Formula & Case & Method & Remark & Quadrupole coupling C_Q of ⁷¹Ga [MHz] \\
\hline
amorphous InGaZnO$_{4}$ with a low mass density of 5.53 g cm⁻³ & Ga atom (bonded to 4 O; 3.50 Å from the defect) at an O vacancy holding one H (charge +1; as H on metal; the missing O was bonded to 1 In, 1 Ga and 1 Zn; nearest metals Ga at 1.7 Å, Zn at 2.0 Å, In at 2.3 Å, Ga at 2.8 Å and Ga at 3.3 Å) & LAK on r²SCAN geometries & such values missed their lab check; a learned potential made the glass; includes a lasting rearrangement of the glass & -15.1 \\